DFT results

crystal  case  theory  remark  thermodynamic transition level (0/-1) with respect to the valence band maximum of orthorhombic Hf0.5Zr0.5O2 [eV]  thermodynamic transition level (-1/-2) with respect to the valence band maximum of orthorhombic Hf0.5Zr0.5O2 [eV]
O vacancy with 2 F atoms added near the interface between orthorhombic Hf0.5Zr0.5O2(100) and amorphous Al2O3  0.0 Å into the amorphous Al2O3 from interface 1  HISS  one site in one model; a metastable level in HSE06; the glass itself may hold the carrier; the same calculation in HSE06 missed its lab check  6.25  6.14